Calculated properties

At the DFT (r2SCAN) level, TeO$_{2}$ [No. 7] shows an enthalpy of formation of -1.02 eV atom⁻¹. Experimentally, TeO2 (P41212) has a formation enthalpy of -77.75 kcal/mol (298 K).

At the r²SCAN+rVV10 level, SnHgCs$_{2}$ [No. 63] shows a calculated bandgap energy of 0.49 eV.